r²SCAN run on monoclinic intermetallic Sr3Au2Sn2Pb2 (space group Cm, No. 8) finished: density of states within about 0.4 eV of the Fermi level = 0.370 states/eV per atom, shear modulus (Hill average) = 20.92 GPa, Young's modulus (Hill average) = 54.29 GPa, highest zone-centre vibration of the computed cell = 159.2 cm⁻¹, energy of mixing from Sr3Au2Sn4 and Sr3Au2Pb4 in the C2/m structure = 0.767 meV/atom, Poisson's ratio (Hill average) = 0.297
EV93 run on La2SeSTe4, neutral lanthanum-site vacancy (V_La) (next to 4 S, 1 Se and 4 Te) in a sheet, calculated in a cell of 32 atoms finished: density of states within about 0.4 eV of the Fermi level = 0.366 states/eV per atom
SOGGA run on Sc3Ir2Co (space group P-3m1) finished: density of states within about 0.4 eV of the Fermi level = 0.391 states/eV per atom, largest spin moment on one atom = 0.000 μB
SG4 run on tetragonal intermetallic AuCu2In (space group I-4m2, No. 119), platinum-for-gold substitution (Pt_Au), 1/9 substitution finished: density of states within about 0.4 eV of the Fermi level = 0.309 states/eV per atom
SCAN run on Sc4SnN2S (space group P-6m2), neutral N vacancy, 32-atom cell finished: density of states within about 0.4 eV of the Fermi level = 0.405 states/eV per atom
HSE06 run on Sr2Cu7AgAs4 (space group Cc), far pair finished: density of states within about 0.4 eV of the Fermi level = 0.148 states/eV per atom
LDA run on PtCoO2 (space group R-3m), Nb substituting for Co, 1 in 7 (remark: doubtful) finished: density of states within about 0.4 eV of the Fermi level = 0.510 states/eV per atom
r2SCAN+SOC run on rhombohedral intermetallic Ag5Cu4 (space group R3, No. 146), gold-for-silver substitution (Au_Ag) (site 1 of 3), 5% Au-doped finished: density of states within about 0.4 eV of the Fermi level = 0.274 states/eV per atom
BLYP run on tetragonal intermetallic Mg2TiRh4In (space group P4/mmm, No. 123), neutral titanium-site vacancy (V_Ti), calculated in a cell of 32 atoms finished: density of states within about 0.4 eV of the Fermi level = 0.413 states/eV per atom
r²SCAN run on Ba2In5Al3 (space group P-4m2), neutral In vacancy (site 3 of 4), 30-atom cell finished: density of states within about 0.4 eV of the Fermi level = 0.299 states/eV per atom
HSE06 run on cubic intermetallic VIr3 (space group Pm-3m, No. 221), lithium-for-vanadium substitution (Li_V), 1/8 substitution finished: density of states within about 0.4 eV of the Fermi level = 0.388 states/eV per atom
r²SCAN run on rhombohedral zirconium molybdenum nitride (Zr3Mo3N4) (space group R32, No. 155) finished: density of states within about 0.4 eV of the Fermi level = 0.475 states/eV per atom
HSE06 run on monoclinic intermetallic Pd5Sn2 (space group C2/c, No. 15), bismuth-for-tin substitution (Bi_Sn), 1/8 substitution finished: density of states within about 0.4 eV of the Fermi level = 0.290 states/eV per atom
vdW-DF3-opt1 run on cubic silver(I) arsenate (space group P-43n, No. 218) finished: density of states within about 0.4 eV of the Fermi level = 0.309 states/eV per atom
SCAN+rVV10 run on tetragonal lanthanum palladium selenide (LaPd4Se2) (space group P42/mnm, No. 136) finished: density of states within about 0.4 eV of the Fermi level = 0.467 states/eV per atom
HSE06 run on Zr5Ti2N7 (space group I4/mmm), Ta substituting for Zr (site 2 of 3), 20% Ta finished: density of states within about 0.4 eV of the Fermi level = 0.335 states/eV per atom
PBEsol run on rhombohedral intermetallic Ca3Pd2 (space group R-3, No. 148), lanthanum-for-calcium substitution (La_Ca) (14-fold site), 1/18 substitution finished: density of states within about 0.4 eV of the Fermi level = 0.443 states/eV per atom
PBEsol run on orthorhombic vanadium manganese silicide (V5Mn6Si) (space group Cmmm, No. 65) finished: density of states within about 0.4 eV of the Fermi level = 0.613 states/eV per atom, spin polarisation near the Fermi level = -11.40 %, shear modulus (Hill average) = 127.0 GPa, Young's modulus (Hill average) = 327.6 GPa, largest spin moment on one atom = 0.212 μB, Poisson's ratio (Hill average) = 0.290
TASK run on trigonal W2Mo4C5Si (space group P3m1, No. 156), vanadium-for-tungsten substitution (6-fold site), 25% V-doped finished: density of states within about 0.4 eV of the Fermi level = 0.355 states/eV per atom
rVV10 run on monoclinic platinum tantalum niobium telluride (PtTaNbTe6) (space group Cm, No. 8) finished: density of states within about 0.4 eV of the Fermi level = 0.324 states/eV per atom, shear modulus (Hill average) = 13.85 GPa, Young's modulus (Hill average) = 36.56 GPa, highest zone-centre vibration of the computed cell = 225.2 cm⁻¹, energy of mixing from PtNb2Te6 and PtTa2Te6 in the C2/m structure = -0.045 meV/atom, Poisson's ratio (Hill average) = 0.320
GAM run on monoclinic intermetallic Ca2LaAl9 (space group C2/m, No. 12), neutral calcium-site vacancy (V_Ca), calculated in a cell of 36 atoms finished: density of states within about 0.4 eV of the Fermi level = 0.487 states/eV per atom
HSE06 run on monoclinic Hf7TiC6N2 (space group Cm, No. 8), phosphorus-for-nitrogen substitution (P_N) (site 2 of 2), 1/4 substitution finished: density of states within about 0.4 eV of the Fermi level = 0.117 states/eV per atom
HSE06 run on orthorhombic NiO2F (space group C2221, No. 20), neutral oxygen interstitial (O_i), calculated in a cell of 32 atoms finished: density of states within about 0.4 eV of the Fermi level = 0.032 states/eV per atom, spin polarisation near the Fermi level = 100 %, net spin moment of the cell = 8 μB, largest spin moment on one atom = 1.569 μB
vdW-DF3-opt1 run on triclinic W4MoGe5Si5 (space group P1, No. 1) finished: density of states within about 0.4 eV of the Fermi level = 0.196 states/eV per atom